DFT results

[PBEsol (partly with r2SCAN force constants) + T-matrix and Boltzmann transport] monoclinic HfO2 (P21/c), C on Hf's site, charge -4, C relaxed off the site, like an interstitial beside a vacancy, no free-carrier scattering, 1e20 defects/cm³, axes a < b < c (remark: the same calculation in r2SCAN missed its lab check on dopants that give free carriers; the defect's scattering is probably a little low; the host's anharmonic force constants fit less well than usual): κ_L along a at 300 K = 8.38 W/mK, κ_ph (∥ b, T = 300 K) = 9.25 W/mK, phonon thermal conductivity normal to the (001) plane at 300 K = 7.40 W/mK
[PBEsol (partly with r2SCAN force constants) + T-matrix and Boltzmann transport] zinc-blende SiC, niobium on the silicon site, defect charge +1, carrier-phonon scattering not included (remark: the same calculation in r2SCAN missed its lab check on dopants that give free carriers; the defect's scattering is probably a little low; may not be converged in the phonon mesh; rough, as it's largely extrapolated to long waves; from a small supercell, whose images affect the defect strongly): lattice part of the thermal conductivity at 300 K with 1 × 10²¹ defects per cm³ = 69.2 W/mK
[HSE06 (partly with r2SCAN force constants) + T-matrix and Boltzmann transport] corundum-type Ga2O3, vacancy on the O sublattice, N_defect = 1e20 cm^-3, charge state +2, free-carrier scattering omitted (remark: the same calculation in r2SCAN missed its lab check on dopants that give free carriers; the defect's scattering is probably a little low; the change in the bonds probably reaches beyond the atoms calculated; a lower structure may have been missed; this charge state may not be the stable one): in-plane (⊥ c) lattice thermal conductivity at 300 K = 12.2 W/mK, lattice thermal conductivity along the c axis at 300 K = 13.3 W/mK
[PBEsol (partly with r2SCAN force constants) + T-matrix and Boltzmann transport] GaInZnO4 (R3m, #160), magnesium on the gallium site, modeled as ordered, 1 x 10^20 defects per cm^3 of charge -1, ignoring phonon scattering by free carriers, mean over all directions (remark: the same calculation in r2SCAN missed its lab check on dopants that give free carriers; the defect's scattering is probably a little low; the real, disordered material conducts heat much less well): lattice thermal conductivity κ_L at 300 K including only the force-constant perturbation of the defect = 22.6 W/mK
[HSE06 (partly with r2SCAN force constants) + T-matrix and Boltzmann transport] corundum (Al2O3), indium on the aluminum site, 1×10²⁰ cm⁻³ defects in the -2 charge state, In displaced from the lattice site on relaxation, without phonon–carrier scattering (remark: the same calculation in r2SCAN missed its lab check on dopants that give free carriers; the defect's scattering is probably a little low; may not be converged in the phonon mesh): in-plane (⊥ c) lattice thermal conductivity at 300 K = 23.8 W/mK, lattice thermal conductivity along the c axis at 300 K = 24.7 W/mK
[PBEsol (partly with r2SCAN force constants) + T-matrix and Boltzmann transport] InP, aluminum on the indium site, uncharged defects, concentration 1×10^20 cm^-3 (remark: the same calculation in r2SCAN missed its lab check): phonon thermal conductivity at 300 K with the defect's mass mismatch but unchanged force constants = 30.3 W/mK, lattice thermal conductivity κ_L at 300 K including only the force-constant perturbation of the defect = 40.8 W/mK
[PBEsol (partly with r2SCAN force constants) + T-matrix and Boltzmann transport] rutile SnO2, boron on the tin site, charge state -1, off-site B (interstitial–vacancy-like), free-carrier scattering neglected, directionally averaged (remark: the same calculation in r2SCAN missed its lab check on dopants that give free carriers; the defect's scattering is probably a little low): lattice thermal conductivity (LTC) with 1 × 10^17 defects/cm^3 at T = 300 K = 38.3 W/mK, phonon thermal conductivity at 300 K and a defect density of 1 × 10¹⁸ cm⁻³ = 38.0 W/mK, κ_L at 300 K with 1 × 10¹⁹ defects/cm³ = 35.1 W/mK, phononic thermal conductivity at 300 K with 1 × 10²⁰ defects per cubic centimeter = 22.8 W/mK, lattice part of the thermal conductivity at 300 K with 1 × 10²¹ defects per cm³ = 9.21 W/mK
[PBEsol (partly with r2SCAN force constants) + T-matrix and Boltzmann transport] cubic diamond (C), aluminum interstitial, 1 × 10²⁰ cm⁻³ defects in the +2 charge state, 1 unpaired electron each, excluding scattering by free carriers (remark: the same calculation in r2SCAN missed its lab check on dopants that give free carriers; leaves out scattering by the defect's spin or reorientation; from a small supercell, whose images affect the defect strongly): lattice contribution to thermal conductivity at 300 K including boundary scattering with L_b = 20 nm = 56.5 W/mK, lattice contribution to thermal conductivity at 300 K including boundary scattering with L_b = 100 nm = 129 W/mK, lattice contribution to thermal conductivity at 300 K including boundary scattering with L_b = 1000 nm = 234 W/mK